Calculations on an O atom (bonded to 3 Ga; 2.47 Å from the defect) at interstitial H (charge -1; as a hydroxyl; nearest metals Ga at 2.4 Å, Ga at 2.4 Å, Ga at 2.6 Å, Ga at 2.6 Å and Ga at 2.6 Å) in amorphous form of Ga2O3 with HSE06 on r2SCAN geometries (remark: such values missed their lab check; a learned potential made the glass; metals trap two of the electrons; includes a lasting rearrangement of the glass) yield a ¹⁷O C_Q of 6.57 MHz.

Calculations on an O atom (bonded to 2 In and 1 Ga; 3.54 Å from the defect) at interstitial H (charge +1; as a hydroxyl; nearest metals In at 2.7 Å, In at 2.8 Å, In at 3.0 Å, Ga at 3.2 Å and Ga at 3.3 Å) in a-InGaZnO4 at a low density of 5.53 g/cm³ with DFT (r2SCAN) (remark: such values missed their lab check; a learned potential made the glass; includes a lasting rearrangement of the glass) yield a ¹⁷O C_Q of 4.18 MHz and an EFG asymmetry parameter η of 0.47.

With LAK on r2SCAN geometries, we obtain for an O atom (bonded to 1 In and 3 Zn; 3.00 Å from the defect) at an O vacancy (charge +2; the missing O was bonded to 2 In and 2 Zn; nearest metals Zn at 2.2 Å, Zn at 2.7 Å, In at 2.8 Å, In at 3.0 Å and Zn at 3.1 Å) in amorphous In-Zn oxide (In:Zn = 1:2) (remark: such values missed their lab check; a learned potential made the glass) a ¹⁷O C_Q of -3.29 MHz.

Calculations on an O atom (bonded to 2 Ga and 1 Zn; 3.10 Å from the defect) at an O vacancy (charge 0; the missing O was bonded to 3 Ga and 1 Zn; nearest metals Ga at 1.6 Å, Ga at 1.7 Å, Ga at 2.1 Å, Zn at 2.4 Å and Ga at 3.1 Å) in non-crystalline Ga-Zn oxide of metal composition Ga:Zn = 1:2 with HSE06 on r2SCAN geometries (remark: such values missed their lab check; a learned potential made the glass) yield a ¹⁷O C_Q of 4.86 MHz.

With LAK on r2SCAN geometries, we obtain for an O atom (bonded to 3 In and 1 Zn at 1.99 to 2.21 Å) (the lower in coupling of 2 such) in amorphous multicomponent oxide with In, Ga and Zn cations in a mole ratio of 2:1:3 (quenched sample no. 5, free of defects) (remark: such values missed their lab check; a learned potential made the glass) a ¹⁷O C_Q of -2.79 MHz.

With HSE06 on r2SCAN geometries, we obtain for an O atom (bonded to 4 In; 2.85 Å from the defect) at an O vacancy holding one H (charge +1; as H on metal; the missing O was bonded to 3 In; nearest metals In at 2.1 Å, In at 2.3 Å, In at 2.4 Å, Zn at 3.1 Å and In at 3.8 Å) in non-crystalline In-Zn oxide of metal composition In:Zn = 5:1 (remark: such values missed their lab check; a learned potential made the glass) a ¹⁷O C_Q of 2.78 MHz.

Calculations on an O atom (bonded to 3 Ga; 2.92 Å from the defect) at an O vacancy holding one H (charge -1; as H on metal; the missing O was bonded to 3 Ga; nearest metals Ga at 1.8 Å, Ga at 1.8 Å, Ga at 2.6 Å, Ga at 3.4 Å and Ga at 3.5 Å) in non-crystalline In-Ga oxide of metal composition In:Ga = 1:5 with HSE06 on r2SCAN geometries (remark: such values missed their lab check; a learned potential made the glass; metals trap two of the electrons, and in HSE06 such forms are almost never as stable as charge +1; includes a lasting rearrangement of the glass) yield a ¹⁷O C_Q of 5.80 MHz.

Calculations on an O atom (bonded to 2 Ga and 1 Zn; 3.87 Å from the defect) at interstitial H (charge +1; as a hydroxyl; nearest metals Zn at 2.5 Å, Ga at 2.5 Å, Zn at 2.5 Å, Zn at 2.6 Å and Ga at 2.8 Å) in non-crystalline Ga-Zn oxide of metal composition Ga:Zn = 1:1 with LAK on r2SCAN geometries (remark: such values missed their lab check; a learned potential made the glass; includes a lasting rearrangement of the glass) yield a ¹⁷O C_Q of 3.87 MHz.

Calculations on an O atom (bonded to 1 In and 2 Ga; 2.85 Å from the defect) at an O vacancy (charge 0; the missing O was bonded to 2 In and 1 Ga; nearest metals In at 1.6 Å, Ga at 1.8 Å, In at 2.7 Å, Ga at 3.0 Å and Ga at 3.3 Å) in non-crystalline In-Ga oxide of metal composition In:Ga = 1:2 with LAK on r2SCAN geometries (remark: such values missed their lab check; a learned potential made the glass) yield a ¹⁷O C_Q of 5.50 MHz.

Calculations on an O atom (bonded to 3 Ga; 2.73 Å from the defect) at interstitial H (charge -1; as a hydroxyl; nearest metals Ga at 2.4 Å, In at 2.7 Å, Ga at 3.0 Å, Ga at 3.3 Å and Ga at 3.4 Å) in amorphous In-Ga-Zn oxide (In:Ga:Zn = 1:4:1) with DFT (r2SCAN) (remark: such values missed their lab check; a learned potential made the glass; metals trap two of the electrons, and in HSE06 such forms are almost never as stable as charge +1; includes a lasting rearrangement of the glass) yield a ¹⁷O C_Q of 4.31 MHz and an EFG asymmetry parameter η of 0.54.

Calculations on an O atom (bonded to 4 In; 2.96 Å from the defect) at interstitial H (charge +1; as a hydroxyl; nearest metals In at 2.5 Å, In at 2.6 Å, In at 2.6 Å, In at 2.7 Å and Ga at 2.8 Å) in amorphous In-Ga-Zn oxide (In:Ga:Zn = 4:1:1) with LAK on r2SCAN geometries (remark: such values missed their lab check; a learned potential made the glass; the sign means little, as η is near 1) yield a ¹⁷O C_Q of 1.09 MHz.

Calculations on an O atom (bonded to 2 In and 2 Zn; 3.83 Å from the defect) at an O vacancy (charge +2; the missing O was bonded to 1 In, 1 Ga and 2 Zn; nearest metals Zn at 2.1 Å, Zn at 2.3 Å, Ga at 2.3 Å, In at 2.6 Å and Ga at 2.9 Å) in amorphous multicomponent oxide with In, Ga and Zn cations in a mole ratio of 1:1:4 with DFT (r2SCAN) (remark: such values missed their lab check; a learned potential made the glass) yield a ¹⁷O C_Q of -2.10 MHz and an EFG asymmetry parameter η of 0.30.

Calculations on an O atom (bonded to 3 Ga; 3.62 Å from the defect) at interstitial H (charge -1; as H on metal; nearest metals In at 1.9 Å, In at 2.0 Å, Ga at 3.0 Å, Ga at 3.2 Å and In at 3.4 Å) in amorphous multicomponent oxide with In, Ga and Zn cations in a mole ratio of 2:3:1 with DFT (r2SCAN) (remark: such values missed their lab check; a learned potential made the glass; the structure isn't a minimum in HSE06; usually not the lowest form at this charge) yield a ¹⁷O C_Q of 5.82 MHz and an EFG asymmetry parameter η of 0.25.

With DFT (r2SCAN), we obtain for an O atom (bonded to 2 In and 1 Ga; 3.64 Å from the defect) at an O vacancy with one H 3.2 Å away (charge -1; as H on metal; the missing O was bonded to 3 In and 1 Ga; the metals nearest to the vacant site are Ga at 1.7 Å, In at 1.8 Å, In at 2.5 Å, Ga at 3.6 Å and Ga at 3.7 Å) in amorphous In-Ga oxide (In:Ga = 1:1) (remark: such values missed their lab check; a learned potential made the glass; metals trap two of the electrons, and in HSE06 such forms are almost never as stable as charge +1) a ¹⁷O C_Q of 5.13 MHz and an EFG asymmetry parameter η of 0.57.

Calculations on an O atom (bonded to 4 In; 3.26 Å from the defect) at interstitial H (charge -1; as a hydroxyl; nearest metals In at 2.6 Å, Ga at 2.6 Å, In at 2.6 Å, In at 2.6 Å and Ga at 2.9 Å) in amorphous In-Ga-Zn oxide (In:Ga:Zn = 3:2:1) with LAK on r2SCAN geometries (remark: such values missed their lab check; a learned potential made the glass; it may ionize in a larger cell; metals trap two of the electrons, and in HSE06 such forms are almost never as stable as charge +1) yield a ¹⁷O C_Q of -1.43 MHz.

Calculations on an O atom (bonded to 4 Zn; 2.83 Å from the defect) at an O vacancy (charge +2; the missing O was bonded to 4 Zn; nearest metals Zn at 2.1 Å, Zn at 2.4 Å, Zn at 2.5 Å, Zn at 2.5 Å and Zn at 3.0 Å) in amorphous Ga-Zn oxide (Ga:Zn = 1:5) with HSE06 on r2SCAN geometries (remark: such values missed their lab check; a learned potential made the glass) yield a ¹⁷O C_Q of 1.72 MHz.

Calculations on an O atom (bonded to 4 In at 2.15 to 2.51 Å) in non-crystalline In-Zn oxide of metal composition In:Zn = 2:1 (quenched sample no. 6, free of defects) with r2SCAN with semicore states (remark: such values missed their lab check; a learned potential made the glass) yield a ¹⁷O C_Q of 2.45 MHz.

Calculations on an O atom (bonded to 1 In and 3 Zn; 3.71 Å from the defect) at an O vacancy with one H 2.1 Å away (charge -1; as H on metal; the missing O was bonded to 2 In and 2 Zn; the metals nearest to the vacant site are Zn at 1.7 Å, In at 2.0 Å, Zn at 2.3 Å, In at 2.6 Å and Zn at 2.6 Å) in amorphous In-Zn oxide (In:Zn = 1:3) with LAK on r2SCAN geometries (remark: such values missed their lab check; a learned potential made the glass; it may ionize in a larger cell; metals trap two of the electrons, and in HSE06 such forms are almost never as stable as charge +1) yield a ¹⁷O C_Q of -2.86 MHz.

Calculations on an O atom (bonded to 2 Ga and 1 Zn at 1.84 to 1.94 Å) (the 2nd highest in coupling of 3 such) in non-crystalline Ga-Zn oxide of metal composition Ga:Zn = 2:1 (quenched sample no. 5, free of defects) with r2SCAN with semicore states (remark: such values missed their lab check; a learned potential made the glass) yield a ¹⁷O C_Q of 4.69 MHz.

Calculations on an O atom (bonded to 4 In at 2.10 to 2.28 Å) in amorphous In2O3 (defect-free, quenched sample 6) with LAK on r2SCAN geometries (remark: such values missed their lab check; a learned potential made the glass) yield a ¹⁷O C_Q of -2.33 MHz.

Calculations on an O atom (bonded to 3 In and 1 Zn; 3.03 Å from the defect) at an O vacancy (charge 0; the missing O was bonded to 4 In; nearest metals In at 1.9 Å, In at 2.3 Å, In at 2.6 Å, In at 2.6 Å and In at 2.8 Å) in amorphous multicomponent oxide with In, Ga and Zn cations in a mole ratio of 3:1:1 with LAK on r2SCAN geometries (remark: such values missed their lab check; a learned potential made the glass; it may ionize in a larger cell) yield a ¹⁷O C_Q of -1.23 MHz.

Calculations on an O atom (bonded to 2 In and 2 Ga; 3.75 Å from the defect) at two interstitial H from a split H2 (charge 0; as one H on metal and a hydroxyl; the metals nearest to either H are In at 1.9 Å, In at 2.4 Å, Ga at 2.4 Å, In at 2.5 Å and In at 2.9 Å) in non-crystalline In-Ga oxide of metal composition In:Ga = 3:1 with HSE06 on r2SCAN geometries (remark: such values missed their lab check; a learned potential made the glass) yield a ¹⁷O C_Q of -2.32 MHz.

Calculations on an O atom (bonded to 2 In and 1 Ga at 1.79 to 2.43 Å) in non-crystalline In-Ga oxide of metal composition In:Ga = 2:1 (quenched sample no. 3, free of defects) with LAK on r2SCAN geometries (remark: such values missed their lab check; a learned potential made the glass) yield a ¹⁷O C_Q of 5.19 MHz.

With HSE06 on r2SCAN geometries, we obtain for an O atom (bonded to 2 Ga and 2 Zn; to 1 Ga and 3 Zn without the defect; 3.92 Å from the defect) at an O vacancy (charge +2; the missing O was bonded to 1 Ga and 3 Zn; nearest metals Zn at 2.0 Å, Zn at 2.0 Å, Ga at 2.2 Å, Zn at 2.8 Å and Ga at 3.0 Å) in amorphous multicomponent oxide with In, Ga and Zn cations in a mole ratio of 1:3:6 (remark: such values missed their lab check; a learned potential made the glass; includes a lasting rearrangement of the glass) a ¹⁷O C_Q of 1.97 MHz.